{"formula": "interstitial H near the interface of SiO2 on the polar faces of GaN", "case": "1.5 Å into the amorphous SiO2 from interface 1, the Ga face, (0001), of GaN against SiO2, bonded to 1 O at charge +1, bonded to 1 Ga at charge -1", "xc": "TASK", "remark": "one site in one model; a metastable level in HSE06; the H stays a proton, with its electrons on the stack's own atoms; the same calculation in HSE06 missed its lab check", "transition level above valence band of GaN (+1/0) [eV]": 2.37, "transition level above valence band of GaN (0/-1) [eV]": 1.36}